Computed values

formula; system; method; shortest bond length between an Se atom of the adsorbate and an Cu atom of the surface [Å]
SeEt2 adsorbed on bare Cu(111); coverage 1.14 per nm², intact; vdW-DF2; 2.68